When NiPdRh4Zn6 (#139) is calculated with r²SCAN, the heat of formation is -0.43 eV/atom.
We ran GGA-PBEsol on Ba2AgHg3Ga6 (P-6m2) (remark: doubtful) and found that its mixing enthalpy with respect to P6/mmm BaAg2Ga3 and P6/mmm BaHg2Ga3 is -3.782 meV atom⁻¹.
When Sc6GeSe2S3 (C2/m) is calculated with r²SCAN, the near-Fermi-level density of states (DOS, window half-width ≈ 0.4 eV) is 0.447 states/eV per atom.
We ran SevenNet-l3i5 (machine-learned potential) on a neutral O interstitial in Al2NP (Pmn21) (32-atom cell, from the pure elements) and found that its defect formation energy is -2.62 eV.
When GeSe8SiZn4 (#82) is calculated with optPBE-vdW (remark: doubtful: it includes the strain energy of another functional's geometry), the heat of formation is -0.42 eV/atom.
When Zr substituting for Nb (site 1 of 2) in Nb4ZnAlC2 (P-6m2) (1 in 16) is calculated with GGA-PBEsol, the ΔE_sub is -0.35 eV.
When an AlCuNb(110) slab (#107) (t_film = 4.1 Å) is calculated with r2SCAN+SOC, the near-Fermi-level density of states (DOS, window half-width ≈ 0.2 eV) is 0.760 states/eV per atom.
When AsCuZn (#186) is calculated with GGA-PBEsol, the heat of formation is -0.02 eV/atom.
When S3SeSn2 (#8) is calculated with mBJ, the calculated largest energy gap near the Fermi level is 1.744 eV and the calculated HOMO-LUMO gap is 1.744 eV.
When Hf3ZrCN2 (R3m) is calculated with GGA-PBEsol, the near-Fermi-level density of states (DOS, window half-width ≈ 0.4 eV) is 0.475 states/eV per atom.
When the (101) surface of TaCo4Al5 (P4/mmm) (11.1 Å film) is calculated with r²SCAN, the E_vac − EF is 4.00 eV.
When Ce substituting for Zr in ZrGeO4 (I41/a) (1 in 4) is calculated with HSE, the calculated largest energy gap near the Fermi level is 3.721 eV and the calculated HOMO-LUMO gap is 3.721 eV.
When a SeTeTlY(11-20) slab (#187) (t_film = 10.5 Å) is calculated with HSE, the calculated Eg (direct) is 2.032 eV.
When the (110) surface of ZrTiCoPd (P4mm) (4.2 Å film) is calculated with LDA, the E_vac − EF is 3.55 eV.
When the (001) surface of LaAgCu (C2/m) (11.5 Å film) is calculated with r²SCAN, the near-Fermi-level density of states (DOS, window half-width ≈ 0.2 eV) is 0.640 states/eV per atom.
We ran GGA-PBEsol on a N2TiW(11-20) slab (#156) (t_film = 6.1 Å) and found that its E_vac − EF is 3.64 eV.